Calculated properties

Q: What does mBEEF give for Pb on the Cu site (Pb_Cu) (site 1 of 2) in Cu2InAlO4 (copper indium aluminum oxide) [No. 51] (1 in 8) (remark: doubtful: it includes the strain energy of another functional's geometry)?
A: The energy of substitution is 1.28 eV.

Task: estimate the r²SCAN result for In on the Mg site (In_Mg) in MgSc2Au4Al intermetallic [No. 166] (1 in 4).
Answer: energy of substitution 0.34 eV

Q: What does LDA give for Y on the Ca site (Y_Ca) in CaB2C2 [No. 140] (1 in 8) (remark: doubtful: it includes the strain energy of another functional's geometry)?
A: The energy of substitution is -0.82 eV.

Task: estimate the PBEsol result for Ni on the Co site (Ni_Co) in YCoGa5 intermetallic [No. 123] (1 in 4).
Answer: energy of substitution 0.07 eV

Q: What does HSE06 give for Zr on the Ta site (Zr_Ta) in TaNb2Al intermetallic [No. 123] (1 in 8)?
A: The energy of substitution is 0.52 eV.

Task: estimate the PBEsol result for Co on the Al site (Co_Al) (next to 3 C) in Al6C3N2 [No. 166] (1 in 18).
Answer: energy of substitution 2.60 eV

Task: estimate the PBEsol result for W on the Ca site (W_Ca) in CaGa4O7 (calcium gallium oxide) [No. 15] (1 in 4).
Answer: energy of substitution 8.34 eV

Q: What does r²SCAN give for As substituting for Sn (8-fold site) in Y2Sc4Sn3O2 [I4/mmm] (1 in 9)?
A: The energy of substitution is -1.37 eV.

Task: estimate the HSE06 result for Cd on the Ag site (Cd_Ag) (site 2 of 2) in Ag2CuPTe4 [No. 82] (1 in 8) (remark: doubtful: it includes the strain energy of another functional's geometry).
Answer: energy of substitution 0.05 eV

Task: estimate the PBEsol result for Co on the Ir site (Co_Ir) (site 2 of 4) in monoclinic BaIrO3 [No. 12] (1 in 6).
Answer: energy of substitution -1.40 eV

Q: What does SevenNet-0 (machine-learned potential) give for Li on the Ag site (Li_Ag) in Pt6AgIn intermetallic [No. 123] (1 in 4)?
A: The energy of substitution is -1.69 eV.

Q: What does r²SCAN give for Ga on the Si site (Ga_Si) in V2Si2O7 [No. 12] (1 in 6)?
A: The energy of substitution is 2.75 eV.